Simulation summary

* C (No. 227), vacancy–silicon complex (VC–SiC), charge 0, spin 1, about D3d symmetry, nucleus: C with 4 C at 1.54 to 1.56 Å, 1.54 Å from the atom with the most spin, mean of 6 alike: PBEsol on HSE06 geometries isotropic HFCC for ¹³C -2.70 MHz, dipolar ¹³C hyperfine coupling constant T (A∥ = a_iso + 2T) 0.47 MHz, atomic spin population (Voronoi partitioning) 0.003 electrons
* 4H-SiC (P63mc), N on C's site next to S on C's site, 4H polytype, charge 0, spin 1/2, on the hexagonal site of C and the quasi-cubic site of C, about Cs symmetry, nucleus: C with 4 Si at 1.88 to 1.89 Å, 3.56 Å from the atom with the most spin, mean of 2 alike: DD-PBE0 on HSE06 geometries (remark: probably depends on the cell's size) isotropic HFCC for ¹³C 28.6 MHz, dipolar ¹³C hyperfine coupling constant T (A∥ = a_iso + 2T) 0.26 MHz, atomic spin population (Voronoi partitioning) 0.006 electrons
* monoclinic HfO2, tantalum–carbon complex (TaHf–CO), charge +2, spin 1/2, on the O site with 3 Hf at a mean 2.08 Å, about C1 symmetry, nucleus: C with 1 O at 1.44 Å, 1 Ta at 2.05 Å and 1 Hf at 2.28 Å, part of the defect and with the most spin: DD-PBE0 on HSE06 geometries isotropic HFCC for ¹³C 82.0 MHz, dipolar ¹³C hyperfine coupling constant T (A∥ = a_iso + 2T) 62.0 MHz, atomic spin population (Voronoi partitioning) 0.678 electrons
* zinc-blende BN, carbon–carbon complex (CN–CB), charge +1, spin 1/2, about Cs symmetry, nucleus: C with 1 C at 1.50 Å and 3 B at 1.59 to 1.72 Å, part of the defect and with the most spin: PBEsol on HSE06 geometries isotropic HFCC for ¹³C 8.77 MHz, dipolar ¹³C hyperfine coupling constant T (A∥ = a_iso + 2T) 22.5 MHz, atomic spin population (Voronoi partitioning) 0.191 electrons